First-principles data

GW (G0W0@PBE) predicts that diamond (carbon) (under 9 GPa) has a calculated bandgap energy of 5.45 eV. In the lab, C (diamond, Fd-3m) at ambient pressure shows a band gap of 5.5 eV (bulk).

PBE+U predicts that BiCrO3 (R32) (-1% uniaxial strain along [0001]) has a calculated bandgap energy of 1.20 eV. In the lab, unstrained BiCrO3 (C2/c) shows a band gap of 2.7 eV (approximate value).

BLYP predicts that Li4Na2HgPb (P4/mmm, No. 123) ((001) biaxial strain, ε = +1.6%) has a calculated bandgap energy of 0.00 eV.

DFT-PBE gives InCu7O4 (R-3m, No. 166) a calculated bandgap energy of 0.24 eV.

DFT-HSE06 predicts that SnSi2O6 (C222, No. 21) (same cell size and shape as GeSi2O6) has a calculated bandgap energy of 5.14 eV.

HSE06@PBE predicts that GaAlPSb (Pm, No. 6) has a calculated bandgap energy of 0.80 eV.

DFT-HSE06 predicts that PbCd4S5 (C2/m) has a calculated bandgap energy of 1.37 eV.

GW (G0W0@PBE) predicts that AlB3P4 (P-43m, No. 215) has a calculated bandgap energy of 1.60 eV.